Cs2Pd2USe4 (C2/m) / r2SCAN+rVV10 / formation energy: -1.14 eV per atom
Ru2PdGa3 (P4/mmm) / r2SCAN / formation energy: -0.46 eV per atom
Ca2Y2Pd3 (R-3m) / r2SCAN / formation energy: -0.70 eV per atom
ordered Rb0.5K0.5TlI4 (I-4) / r2SCAN+rVV10 / formation energy: -0.79 eV per atom
Ba4NiAu (C2/c) / r2SCAN / formation energy: -0.21 eV per atom
ordered Sr0.5Ca0.5PdP (P-3m1) / r2SCAN / formation energy: -1.12 eV per atom
C16H12F2N2O2 (P-1) / r2SCAN+rVV10 / formation energy: -0.22 eV per atom
MgCu2P2 (P-3m1) / r2SCAN / formation energy: -0.27 eV per atom
MnGeO (Imm2) / r2SCAN / formation energy: -0.99 eV per atom
KNiUS4 (P21/m) / r2SCAN / formation energy: -1.24 eV per atom
CaLa3Ag4 (P4/mmm) / r2SCAN / formation energy: -0.27 eV per atom
C17H16HgO2S2 (P21) / r2SCAN+rVV10 / formation energy: -0.07 eV per atom
C13H16ClN3O2S (P-1) / r2SCAN+rVV10 / formation energy: -0.21 eV per atom
ordered CaMg0.5Zn1.5Au2 (P-4m2) / r2SCAN / formation energy: -0.56 eV per atom
Y2MgCo9 (R3m) / r2SCAN / formation energy: -0.07 eV per atom
ordered CsBr0.25Cl0.75 (Cmmm) / r2SCAN+rVV10 / formation energy: -2.23 eV per atom